{"compound": "Ca2Rh2Sn3", "space_group": "No. 12", "method": "r²SCAN", "C44 [GPa]": 61.3, "C55 [GPa]": 39.0, "C66 [GPa]": 28.6, "C15 [GPa]": 4.6, "C25 [GPa]": 1.6, "C35 [GPa]": 25.8}
{"compound": "RuIrGa2", "space_group": "No. 225", "method": "r²SCAN", "C11 [GPa]": 399, "C12 [GPa]": 160, "C44 [GPa]": 108}